Sb impurity in Ag at 240 °C and −0.5 GPa was studied in VASP (PBE) (remark: positive pressure is hydrostatic tension), where its solute-vacancy binding energy Eb equals 0.270 eV, its solute–vacancy exchange migration energy Em equals 0.464 eV, its relaxation volume per solute atom equals 7.69 Å³ and its log₁₀[D_solute/(cm² s⁻¹)] equals -14.50.
Sb impurity in Rh at 360 °C and +0.6 GPa was studied in our DFT code (LDA) (remark: positive pressure is hydrostatic tension), where its solute-vacancy binding energy Eb equals 0.396 eV, its solute–vacancy exchange migration energy Em equals 0.881 eV, its relaxation volume per solute atom equals 5.41 Å³ and its log₁₀[D_solute/(cm² s⁻¹)] equals -28.44.
Within our DFT code (LDA), Pb impurity in Ag at 250 °C and −0.5 GPa (remark: positive pressure is hydrostatic tension) is found to have a solute-vacancy binding energy Eb of 0.439 eV, a solute–vacancy exchange migration energy Em of 0.383 eV, an effective attempt frequency of 1.74 THz and a log₁₀[D_solute/(cm² s⁻¹)] of -17.30.
Tl in Ag at 500 °C and +0.9 GPa was studied in VASP (PBE) (remark: positive pressure is hydrostatic tension), where its solute-vacancy binding energy Eb equals 0.166 eV, its effective attempt frequency equals 1.16 THz and its log₁₀[D_solute/(cm² s⁻¹)] equals -9.700.
Within our DFT code (LDA), Sn impurity in Cu at 390 °C and −0.8 GPa (remark: positive pressure is hydrostatic tension) is found to have a solute-vacancy binding energy Eb of 0.461 eV, a relaxation volume per solute atom of 10.2 Å³, an effective attempt frequency of 3.41 THz and a log₁₀[D_solute/(cm² s⁻¹)] of -15.92.
Within VASP (PBE), Ta impurity in Cu at 580 °C and −0.3 GPa (remark: positive pressure is hydrostatic tension) is found to have a solute-vacancy binding energy Eb of 0.0778 eV, a relaxation volume per solute atom of 8.42 Å³, an effective attempt frequency of 3.97 THz and a log₁₀[D_solute/(cm² s⁻¹)] of -12.53.
Within VASP (PBE), Ga impurity in Ag at 415 °C and −1.5 GPa (remark: positive pressure is hydrostatic tension) is found to have a solute-vacancy binding energy Eb of 0.0820 eV, a relaxation volume per solute atom of -2.29 Å³, an activation energy Q for solute diffusion of 1.43 eV and a log₁₀[D_solute/(cm² s⁻¹)] of -12.56.
a dilute solid solution of antimony in copper at 300 °C was studied in VASP (PBE), where its solute-vacancy binding energy Eb equals 0.511 eV, its solute–vacancy exchange migration energy Em equals 0.443 eV, its activation energy Q for solute diffusion equals 1.40 eV and its log₁₀[D_solute/(cm² s⁻¹)] equals -14.34.
Tl impurity in Cu at 237 °C and −1.5 GPa was studied in DFT-PBEsol (remark: positive pressure is hydrostatic tension), where its solute-vacancy binding energy Eb equals 0.418 eV and its relaxation volume per solute atom equals 11.5 Å³.
Hf impurity in Rh at 800 °C and −0.8 GPa was studied in DFT-PBEsol (remark: positive pressure is hydrostatic tension), where its solute-vacancy binding energy Eb equals 0.130 eV, its solute–vacancy exchange migration energy Em equals 1.04 eV and its relaxation volume per solute atom equals 5.49 Å³.
Zn impurity in Ag at 750 °C and −1.5 GPa was studied in VASP (PBE) (remark: positive pressure is hydrostatic tension), where its solute-vacancy binding energy Eb equals 0.0188 eV, its relaxation volume per solute atom equals -2.96 Å³, its effective attempt frequency equals 1.09 THz and its log₁₀[D_solute/(cm² s⁻¹)] equals -9.483.
Within VASP (PBE), a dilute solid solution of antimony in iridium at 770 °C is found to have a solute-vacancy binding energy Eb of 0.486 eV, a relaxation volume per solute atom of 5.28 Å³, an effective attempt frequency of 2.13 THz and a log₁₀[D_solute/(cm² s⁻¹)] of -17.51.
Pb impurity in Ir at 675 °C and −0.5 GPa was studied in DFT-PBEsol (remark: positive pressure is hydrostatic tension), where its solute-vacancy binding energy Eb equals 0.809 eV, its relaxation volume per solute atom equals 7.14 Å³ and its effective attempt frequency equals 1.91 THz.
Within DFT-PBEsol, Si impurity in Al at 265 °C and −1.5 GPa (remark: positive pressure is hydrostatic tension) is found to have a solute-vacancy binding energy Eb of 0.0627 eV, a relaxation volume per solute atom of -2.75 Å³ and an effective attempt frequency of 2.34 THz.
Ga in Cu at 550 °C and +0.4 GPa was studied in our DFT code (LDA) (remark: positive pressure is hydrostatic tension), where its solute-vacancy binding energy Eb equals 0.186 eV, its solute–vacancy exchange migration energy Em equals 0.547 eV and its log₁₀[D_solute/(cm² s⁻¹)] equals -14.39.
Within DFT-PBEsol, Cd impurity in Cu at 490 °C and −0.8 GPa (remark: positive pressure is hydrostatic tension) is found to have a solute-vacancy binding energy Eb of 0.199 eV, a solute–vacancy exchange migration energy Em of 0.451 eV and a relaxation volume per solute atom of 7.89 Å³.